At the TASK on r²SCAN geometries level, manganese-doped silicon (Fd-3m) with a substitutional dopant concentration of 3.9×10²⁰ cm⁻³ (0.781 at.%) (periodic dopants in the neutral charge state, lattice vectors of the r2SCAN-relaxed undoped host, spin-orbit effects omitted) (remark: not checked against measurements; its carriers are neither clearly free nor bound; the valence band edge is ill-defined) shows a computed first moment of the majority-spin Mn d-derived in-gap band, measured from the VBM of 0.13 eV, a computed lower edge of the majority-spin in-gap Mn d band relative to the VBM of 0.07 eV, a computed highest energy of the majority-spin Mn d-like gap state above the top of the valence band of 0.23 eV, a filling of the majority-spin Mn d level in the gap of 73 % and a share on Mn of the majority-spin Mn d level in the gap of 28 %.